DFT results

| compound | space group | method | theoretical band gap [eV] |
|---|---|---|---|
| monoclinic Cs$_3$Sr(AsO$_4$)$_2$ | C2/m, monoclinic | HSE06 hybrid DFT | 2.2 |
| hexagonal Ga$_4$TeSe$_3$ | P6$_3$mc, hexagonal | HSE06 hybrid DFT | 1.4 |
| AgMoCl4 | C2/c | HSE06 hybrid DFT | 3.1 |
| triclinic Y$_4$MgCr$_3$O$_{12}$ | P$\bar{1}$, triclinic | HSE06 hybrid DFT | 1.7 |